BF3 adsorbed on bare TiN(100), coverage 0.86 per nm², intact; r²SCAN+rVV10; d_min(F_ads-Ti_surf) 2.17 Å; d_min(B_ads-N_surf) 1.53 Å; maximum change in B–F bond length upon adsorption 0.140 Å
SF6 adsorbed on the clean C54 TiSi2(001) surface, coverage 0.64 per nm², reacted: split into SF3 (on Si) and 3 × F (on Ti), 3 S-F bonds opened; rev-vdW-DF2 (remark: the thin slab distorts; the surface is metastable, as it has a lower form); d_min(F_ads-Ti_surf) 1.80 Å